First-principles data

gaseous Si(CH2SiMe3)F3, name: trifluoro(trimethylsilylmethyl)silane; G0W0@ωB97X-D3(BJ)//ωB97X-D3(BJ); binding energy of occupied level 7 (counted from the highest, with levels of like energy grouped): 15.0 eV; binding energy of occupied level 8 (counted from the highest, with levels of like energy grouped): 15.1 eV; binding energy of occupied level 9 (counted from the highest, with levels of like energy grouped): 15.1 eV; binding energy of occupied level 10 (counted from the highest, with levels of like energy grouped): 15.7 eV; binding energy of occupied level 11 (counted from the highest, with levels of like energy grouped): 15.8 eV; binding energy of occupied level 12 (counted from the highest, with levels of like energy grouped): 16.2 eV
gaseous BMe2(CH2Ph), name: (benzyl)dimethylborane; G0W0@ωB97X-D3(BJ)//ωB97X-D3(BJ); binding energy of occupied level 7 (counted from the highest, with levels of like energy grouped): 13.4 eV; binding energy of occupied level 8 (counted from the highest, with levels of like energy grouped): 13.5 eV; binding energy of occupied level 9 (counted from the highest, with levels of like energy grouped): 14.2 eV; binding energy of occupied level 10 (counted from the highest, with levels of like energy grouped): 14.3 eV; binding energy of occupied level 11 (counted from the highest, with levels of like energy grouped): 14.6 eV; binding energy of occupied level 12 (counted from the highest, with levels of like energy grouped): 15.2 eV
gaseous As(tBu), name: (tert-butyl)arsenic; G0W0@ωB97X-D3(BJ)//ωB97X-D3(BJ) (remark: not checked against measurements); binding energy of occupied level 7 (counted from the highest, with levels of like energy grouped): 14.5 eV; binding energy of occupied level 8 (counted from the highest, with levels of like energy grouped): 15.2 eV; binding energy of occupied level 9 (counted from the highest, with levels of like energy grouped): 15.3 eV; binding energy of occupied level 10 (counted from the highest, with levels of like energy grouped): 16.8 eV; binding energy of occupied level 11 (counted from the highest, with levels of like energy grouped): 17.4 eV; binding energy of occupied level 12 (counted from the highest, with levels of like energy grouped): 19.0 eV
gaseous NiOF, name: fluorooxonickel; G0W0@ωB97X-D3(BJ)//ωB97X-D3(BJ) (remark: not checked against measurements); binding energy of occupied level 7 (counted from the highest, with levels of like energy grouped): 12.7 eV; binding energy of occupied level 8 (counted from the highest, with levels of like energy grouped): 13.1 eV; binding energy of occupied level 9 (counted from the highest, with levels of like energy grouped): 13.8 eV; binding energy of occupied level 10 (counted from the highest, with levels of like energy grouped): 14.1 eV; binding energy of occupied level 11 (counted from the highest, with levels of like energy grouped): 14.3 eV; binding energy of occupied level 12 (counted from the highest, with levels of like energy grouped): 14.4 eV
gaseous CuCl(OH2), name: aquachlorocopper; G0W0@ωB97X-D3(BJ)//ωB97X-D3(BJ) (remark: not checked against measurements); binding energy of occupied level 7 (counted from the highest, with levels of like energy grouped): 18.2 eV; binding energy of occupied level 8 (counted from the highest, with levels of like energy grouped): 21.6 eV; binding energy of occupied level 9 (counted from the highest, with levels of like energy grouped): 22.5 eV; binding energy of occupied level 10 (counted from the highest, with levels of like energy grouped): 35.2 eV
gaseous Rh(acac)3, name: tris(acetylacetonato)rhodium; G0W0@ωB97X-D3(BJ)//ωB97X-D3(BJ) (remark: not checked against measurements); binding energy of occupied level 7 (counted from the highest, with levels of like energy grouped): 11.1 eV; binding energy of occupied level 8 (counted from the highest, with levels of like energy grouped): 12.0 eV; binding energy of occupied level 9 (counted from the highest, with levels of like energy grouped): 12.4 eV; binding energy of occupied level 10 (counted from the highest, with levels of like energy grouped): 12.8 eV; binding energy of occupied level 11 (counted from the highest, with levels of like energy grouped): 12.8 eV; binding energy of occupied level 12 (counted from the highest, with levels of like energy grouped): 13.5 eV
gaseous RuCl3, name: ruthenium trichloride; G0W0@ωB97X-D3(BJ)//ωB97X-D3(BJ) (remark: not checked against measurements); binding energy of occupied level 7 (counted from the highest, with levels of like energy grouped): 12.0 eV; binding energy of occupied level 8 (counted from the highest, with levels of like energy grouped): 12.2 eV; binding energy of occupied level 9 (counted from the highest, with levels of like energy grouped): 12.6 eV; binding energy of occupied level 10 (counted from the highest, with levels of like energy grouped): 12.6 eV; binding energy of occupied level 11 (counted from the highest, with levels of like energy grouped): 13.0 eV; binding energy of occupied level 12 (counted from the highest, with levels of like energy grouped): 13.6 eV
gaseous BCl(NH2)2, name: diaminochloroborane; G0W0@ωB97X-D3(BJ)//ωB97X-D3(BJ); binding energy of occupied level 7 (counted from the highest, with levels of like energy grouped): 17.4 eV; binding energy of occupied level 8 (counted from the highest, with levels of like energy grouped): 17.8 eV; binding energy of occupied level 9 (counted from the highest, with levels of like energy grouped): 18.2 eV
gaseous Ir(allyl), name: (allyl)iridium; G0W0@ωB97X-D3(BJ)//ωB97X-D3(BJ) (remark: not checked against measurements); binding energy of occupied level 7 (counted from the highest, with levels of like energy grouped): 13.0 eV; binding energy of occupied level 8 (counted from the highest, with levels of like energy grouped): 14.1 eV; binding energy of occupied level 9 (counted from the highest, with levels of like energy grouped): 14.6 eV; binding energy of occupied level 10 (counted from the highest, with levels of like energy grouped): 16.3 eV; binding energy of occupied level 11 (counted from the highest, with levels of like energy grouped): 18.6 eV; binding energy of occupied level 12 (counted from the highest, with levels of like energy grouped): 21.6 eV
gaseous Ti(OH)3, name: trihydroxotitanium; G0W0@ωB97X-D3(BJ)//ωB97X-D3(BJ) (remark: not checked against measurements); binding energy of occupied level 7 (counted from the highest, with levels of like energy grouped): 30.0 eV
gaseous SiMe3(iPr), name: isopropyltrimethylsilane; G0W0@ωB97X-D3(BJ)//ωB97X-D3(BJ); binding energy of occupied level 7 (counted from the highest, with levels of like energy grouped): 14.3 eV; binding energy of occupied level 8 (counted from the highest, with levels of like energy grouped): 14.8 eV; binding energy of occupied level 9 (counted from the highest, with levels of like energy grouped): 15.3 eV; binding energy of occupied level 10 (counted from the highest, with levels of like energy grouped): 16.0 eV; binding energy of occupied level 11 (counted from the highest, with levels of like energy grouped): 19.2 eV
gaseous ScI2(OH), name: hydroxodiiodoscandium; G0W0@ωB97X-D3(BJ)//ωB97X-D3(BJ) (remark: not checked against measurements); binding energy of occupied level 7 (counted from the highest, with levels of like energy grouped): 20.5 eV; binding energy of occupied level 8 (counted from the highest, with levels of like energy grouped): 30.7 eV